amorphous Si3N4 with surface densities of 4.3 NH2 and 4.3 NH per nm², reaction [C5H8O2]H* + RuO4 → [C5H8O2]ORuO2(OH)* at a full inhibitor layer of pivalic acid (bound by tBuCOOH + NH2* → C5H9O2* + NH3; 3.4 per nm²), less one molecule per cell,, 1.16 nm² supercell, gas pressure 10 Pa by transition-state theory on HSE06-D3(BJ)//r2SCAN+rVV10 (remark: not checked against measurements; an unconfirmed saddle; its edge-sharing tetrahedra may be unusually reactive; one patch of a glass that a learned potential made; the slab has a lower form; with estimated vibrations) -> Arrhenius parameter Ea for the rate constant from the adsorbed state at 250 °C 1.05 eV, log10 of the first-order rate constant for reaction of the adsorbed species, in s⁻¹, at 250 °C 1.7, log kb (base 10, backward reaction, s⁻¹) at 250 °C -11.7, log10 of the fraction of impinging molecules that react at 250 °C -8.3
bare (110) face of tungsten, reaction MoCl5 → MoCl4* + Cl* at a full inhibitor layer of butyl(dimethylamino)dimethylsilane (bound by SiMe2(nBu)(NMe2) → SiC8H20N* + ½ H2; 2.0 per nm²), less one molecule per cell,, 1.48 nm² supercell, gas pressure 10 Pa by transition-state theory on optB88-vdW//r2SCAN+rVV10 (remark: not checked against measurements; from a constrained structure, not a true saddle; its electronic state is in doubt; with estimated vibrations) -> Arrhenius parameter Ea for the rate constant from the adsorbed state at 400 °C 0.47 eV, log10 of the first-order rate constant for reaction of the adsorbed species, in s⁻¹, at 400 °C 9.7, log10 of the one-way (forward) rate per site in s⁻¹ at 400 °C, with no reverse reaction 4.1
bare (110) face of molybdenum, reaction C6H9* + H2O → hexyne + OH* at a full inhibitor layer of 3-hexyne (bound by hexyne → C6H9* + ½ H2; 3.3 per nm²), 1.54 nm² supercell, gas pressure 10 Pa by transition-state theory on rev-vdW-DF2//r2SCAN+rVV10 (remark: r2SCAN+rVV10 missed its lab check on layers' densities and losses) -> Arrhenius parameter Ea for the rate constant from the adsorbed state at 250 °C 0.39 eV, log10 of the first-order rate constant for reaction of the adsorbed species, in s⁻¹, at 250 °C 9.5, log kb (base 10, backward reaction, s⁻¹) at 250 °C 4.9, Arrhenius desorption energy E_des of the gaseous product, T = 250 °C 1.93 eV, base-10 logarithm of the product desorption rate constant in s⁻¹ at 250 °C 1.4, log10 of the fraction of impinging molecules that react at 250 °C -7.6
TiN (100), bare, reaction MoCp2H2 → MoH2(C5H5)* + C5H5* (MoCp2H2 = bis(cyclopentadienyl)dihydridomolybdenum), 1.16 nm² supercell, gas pressure 10 Pa by transition-state theory on optB88-vdW//r2SCAN+rVV10 (remark: r2SCAN+rVV10 missed its lab check on sticking probabilities; a higher saddle may lie on the way; crowded by its periodic images; the adsorbed molecule has a nearly broken bond) -> Arrhenius parameter Ea for the rate constant from the adsorbed state at 250 °C 0.09 eV, log10 of the first-order rate constant for reaction of the adsorbed species, in s⁻¹, at 250 °C 12.3, log10 of the one-way (forward) rate per site in s⁻¹ at 250 °C, with no reverse reaction 4.2
non-crystalline SiO2 with 4.1 surface OH groups per square nanometer, reaction OH* + phenol → OPh* + H2O, 1.45 nm² supercell, gas pressure 10 Pa by transition-state theory on r2SCAN+rVV10 (remark: this method missed its lab check on sticking probabilities; one patch of a glass that a learned potential made; the adsorbed and transition states count from slightly different forms of the surface; the slab has a lower form) -> Arrhenius parameter Ea for the rate constant from the adsorbed state at 250 °C 1.41 eV, log10 of the frequency factor for reaction of the adsorbed molecule in s⁻¹ at 250 °C 13.2, log10 of the first-order rate constant for reaction of the adsorbed species, in s⁻¹, at 250 °C -0.4
bare (0001) face of ruthenium, reaction Ru(cymene)(chd) → C16H21Ru* + H* (by C-H scission; Ru(cymene)(chd) = (1,3-cyclohexadiene)(p-cymene)ruthenium) at a full inhibitor layer of aniline (bound by aniline → C6H6N* + ½ H2; 1.9 per nm²), 1.57 nm² supercell, gas pressure 10 Pa by transition-state theory on optB88-vdW//r2SCAN+rVV10 (remark: not checked against measurements; with estimated vibrations) -> Arrhenius parameter Ea for the rate constant from the adsorbed state at 250 °C 0.74 eV, log10 of the first-order rate constant for reaction of the adsorbed species, in s⁻¹, at 250 °C 5.1, log kb (base 10, backward reaction, s⁻¹) at 250 °C 9.5, log10 of the fraction of impinging molecules that react at 250 °C -2.3
non-crystalline HfO2 with 6.7 surface OH groups per square nanometer, reaction [C6H6N]* + Hf(MeCp)2Me2 → Me* + [C6H6N]Hf(MeCp)2Me (Hf(MeCp)2Me2 = dimethylbis(methylcyclopentadienyl)hafnium) at a full inhibitor layer of aniline (bound by aniline + OH* → C6H6N* + H2O; 4.2 per nm²), 1.19 nm² supercell, gas pressure 10 Pa by transition-state theory on HSE06-D3(BJ)//r2SCAN+rVV10 (remark: not checked against measurements; a higher saddle may lie on the way; crowded by its periodic images; from a constrained structure, not a true saddle; one patch of a glass that a learned potential made; with estimated vibrations) -> Arrhenius parameter Ea for the rate constant from the adsorbed state at 250 °C 2.26 eV, log10 of the first-order rate constant for reaction of the adsorbed species, in s⁻¹, at 250 °C -10.5
non-crystalline Al2O3 with 7.2 surface OH groups per square nanometer, reaction O-H* + Ru(EtCp)2 → O-Ru(EtCp)* + EtCpH (Ru(EtCp)2 = bis(ethylcyclopentadienyl)ruthenium) at a full inhibitor layer of ethanol (bound by EtOH + OH* → C2H5O* + H2O; 5.4 per nm²), 1.11 nm² supercell, gas pressure 10 Pa by transition-state theory on rev-vdW-DF2//r2SCAN+rVV10 (remark: not checked against measurements; a higher saddle may lie on the way; from a constrained structure, not a true saddle; one patch of a glass that a learned potential made; the slab has a lower form; with estimated vibrations) -> Arrhenius parameter Ea for the rate constant from the adsorbed state at 250 °C 4.49 eV, log10 of the first-order rate constant for reaction of the adsorbed species, in s⁻¹, at 250 °C -31.4, log10 of the fraction of impinging molecules that react at 250 °C -44.3